According to RPBE on rescaled r²SCAN geometries, a free-standing [100] nanowire (d = 0.81 nm) of iridium monosilicide (Pnma, No. 62) (20 atoms per repeat, as Ir10Si10) (remark: not checked against measurements; partly reconstructed from the ideal cut) has an excess energy over the bulk crystal (0 K) of 0.769 eV/atom and an excess energy per nominal surface area (0 K) of 1.72 J/m². At the RPBE on rescaled r²SCAN geometries level, a free-standing [110] nanowire (d = 0.92 nm) of diplatinum silicide (I4/mmm, No. 139) (24 atoms per repeat, as Pt16Si8) (remark: not checked against measurements) shows an excess energy over the bulk crystal (0 K) of 0.569 eV/atom and an excess energy per nominal surface area (0 K) of 1.33 J/m². According to PBEsol on rescaled r²SCAN geometries, a free-standing 0.83 nm diameter [100] nanowire of AuAl2 (Fm-3m) (18 atoms per repeat, as Al12Au6) (remark: not checked against measurements) has an excess energy over the bulk crystal (0 K) of 0.825 eV/atom and an excess energy per nominal surface area (0 K) of 1.52 J/m². According to PBEsol on rescaled r²SCAN geometries, a free-standing [110] nanowire (d = 0.78 nm) of ScAl (Pm-3m, No. 221) (12 atoms per repeat, as Al6Sc6) (remark: not checked against measurements) has an excess energy over the bulk crystal (0 K) of 1.026 eV/atom and an excess energy per nominal surface area (0 K) of 1.71 J/m². At the PBEsol on rescaled r²SCAN geometries level, an isolated 0.8 nm thick (010) slab of Ru2Si (Pnma, No. 62) (4 atomic layers) (remark: not checked against measurements) shows an excess energy over the bulk crystal (0 K) of 0.516 eV/atom and an excess energy per nominal surface area (0 K) of 2.57 J/m². At the RPBE on rescaled r²SCAN geometries level, a free-standing [110] nanowire (d = 1.18 nm) of osmium monosilicide (Pm-3m, No. 221) (36 atoms per repeat, as Os18Si18) (remark: not checked against measurements) shows an excess energy over the bulk crystal (0 K) of 0.593 eV/atom and an excess energy per nominal surface area (0 K) of 2.17 J/m². According to PBEsol on rescaled r²SCAN geometries, a free-standing [001] nanowire (d = 0.93 nm) of palladium monosilicide (Pnma, No. 62) (28 atoms per repeat, as Pd14Si14) (remark: not checked against measurements; partly reconstructed from the ideal cut) has an excess energy over the bulk crystal (0 K) of 0.685 eV/atom and an excess energy per nominal surface area (0 K) of 1.74 J/m². According to RPBE on rescaled r²SCAN geometries, a free-standing [001] nanowire (d = 0.63 nm) of Al3Hf (I4/mmm, No. 139) (D022 structure, 16 atoms per repeat, as Al12Hf4) (remark: not checked against measurements; partly reconstructed from the ideal cut) has an excess energy over the bulk crystal (0 K) of 1.114 eV/atom and an excess energy per nominal surface area (0 K) of 1.60 J/m². According to r²SCAN, a free-standing [10-10] nanowire (d = 1.02 nm) of titanium (P63/mmc, No. 194) (24 atoms per repeat) (remark: not checked against measurements; magnetic here, unlike the bulk, perhaps spuriously) has an excess energy over the bulk crystal (0 K) of 0.916 eV/atom and an excess energy per nominal surface area (0 K) of 2.16 J/m². According to RPBE on rescaled r²SCAN geometries, an isolated 0.21 nm thick (100) slab of dimolybdenum nitride (I41/amd, No. 141) (1 atomic layer) (remark: not checked against measurements) has an excess energy over the bulk crystal (0 K) of 1.464 eV/atom and an excess energy per nominal surface area (0 K) of 2.06 J/m². At the PBEsol on rescaled r²SCAN geometries level, an isolated 2.97 nm thick (112) slab of titanium trialuminide (I4/mmm, No. 139) (D022 structure, 13 atomic layers) (remark: not checked against measurements) shows an excess energy over the bulk crystal (0 K) of 0.110 eV/atom and an excess energy per nominal surface area (0 K) of 1.68 J/m². At the RPBE on rescaled r²SCAN geometries level, a free-standing [100] nanowire (d = 0.47 nm) of zirconium trialuminide (I4/mmm, No. 139) (D023 structure, 4 atoms per repeat, as Al3Zr) (remark: not checked against measurements) shows an excess energy over the bulk crystal (0 K) of 1.667 eV/atom and an excess energy per nominal surface area (0 K) of 1.78 J/m². According to r²SCAN, an isolated 2.23 nm thick (100) slab of tantalum monocarbide (Fm-3m, No. 225) (10 atomic layers) (remark: not checked against measurements) has an excess energy over the bulk crystal (0 K) of 0.101 eV/atom and an excess energy per nominal surface area (0 K) of 1.62 J/m². At the r²SCAN on rescaled PBEsol geometries level, an isolated 2.94 nm thick (100) slab of cobalt (Fm-3m, No. 225) (17 atomic layers) (remark: not checked against measurements) shows an excess energy over the bulk crystal (0 K) of 0.111 eV/atom and an excess energy per nominal surface area (0 K) of 2.45 J/m².